Calculated properties

When the gas-phase reaction In(NH2)(NMe2)2 → In(NMe2)2 + NH2 is calculated with a collision-limit estimate on CCSD(T)//PBE0-D3(BJ) (remark: not checked against measurements; the program warned about an electronic state), the log10 of an upper bound on the high-pressure rate constant in s⁻¹ (200 °C) is -14.7, the log10 of an upper bound on the high-pressure rate constant in s⁻¹ (300 °C) is -9.1 and the log10 of an upper bound on the high-pressure rate constant in s⁻¹ (400 °C) is -5.1. When the reaction Hf(NMe2)4 → HfC8H24N4(H)* (in which the surface's O-H bond parts, with what it took from the surface in brackets; Hf(NMe2)4 = tetrakis(dimethylamido)hafnium) at a full inhibitor layer of chlorotrimethylsilane (bound by SiMe3Cl + H* → SiC3H9* + HCl; 2.5 per nm²) on amorphous HfO2 surface bearing 6.7 OH groups per nm² (1.19 nm² cell, gas at 10 Pa) is calculated with transition-state theory on ωB97M-V//r2SCAN+rVV10 (remark: not checked against measurements; one patch of a glass that a learned potential made; with estimated vibrations), the Arrhenius activation energy of the reaction from the adsorbed state (250 °C) is 0.49 eV, the log10 of the rate constant of the reaction from the adsorbed state in s⁻¹ (250 °C) is 6.2 and the log10 of the forward rate per site in s⁻¹, ignoring the reverse reaction (250 °C) is -0.7. When Nb2Al (P42/mnm) is calculated with optB88-vdW//rev-vdW-DF2 (remark: not checked against measurements), the harmonic free energy of formation at 200 °C is -0.253 eV/atom, the harmonic free energy of formation at 300 °C is -0.248 eV/atom and the harmonic free energy of formation at 400 °C is -0.242 eV/atom. We ran DD-PBE0 on HSE06 geometries on Zr_i in Si (charge 0, spin 1, about C3v symmetry, nucleus: Zr with 10 Si at 2.48 to 2.83 Å, part of the defect and with the most spin) (remark: hardly checked against measurements for such a metal; the ground state is unsure; not fully relaxed; the orbital term is left out, and may be large; the isotropic part lacks core polarization) and found that its axial ⁹¹Zr hyperfine coupling b (A∥ = a + 2b) is 2.78 MHz. We ran rev-vdW-DF2//r2SCAN+rVV10 on the reaction O-H* + RuCpEt(CO)2 → O-Ru(C5H5)(CO)2* + C2H6 (RuCpEt(CO)2 = dicarbonyl(cyclopentadienyl)(ethyl)ruthenium) at a full inhibitor layer of (dimethylamino)trimethylsilane (bound by SiMe3(NMe2) + H* → SiC3H9* + C2H7N; 2.8 per nm²), less one molecule per cell, on amorphous SiO2 with 4.1 OH per nm² (1.45 nm² cell) (remark: not checked against measurements; one patch of a glass that a learned potential made; the slab has a lower form) and found that its reaction energy (from the separated reactants to the adsorbed products) is -0.03 eV and its reaction energy (from the separated reactants to the separated products) is -0.23 eV. We ran ωB97M-V/C-PCM//B3LYP-D4 on water attack on SiF3-OH with Si–O bond rupture under aqueous conditions (3 further explicit waters, in pure water, associative path) (remark: this method missed its lab check) and found that its Gibbs energy barrier at 25 °C (largest rise from the reactants or any minimum reached first) is 22.0 kJ/mol and its log10 of the Eyring rate per bond in s⁻¹ (25 °C, in pure water) is 8.9. We ran LAK ΔSCF on r2SCAN geometries on an O atom (bonded to 4 Al at 1.82 to 2.14 Å; 4.4 Å into the amorphous Al2O3 from the electrode's outer plane) in a stack of Mo(110)/a-Al2O3/Mo(110) stack with 6.2 extra O atoms per nm² (remark: atoms' shifts narrowly missed their lab check; one small model of the interface; the stack has a lower, rebuilt form; the oxide's binding energies are probably too high) and found that its core-level O 1s binding energy (from the Fermi level, calibrated to one measured line) is 533.13 eV. We ran DD-PBE0 on N on O's site in amorphous InGaZnO4 of low density (4.75 g/cm³) (at an O site originally bonded to Ga at 1.84 Å, In at 2.04 Å, In at 2.11 Å) (remark: a learned potential made the glass; not checked against measurements, and a related check on crystals missed; one site in one model) and found that its transition level below conduction band (+1/-1) is 1.82 eV and its transition level above valence band (+1/-1) is 2.26 eV.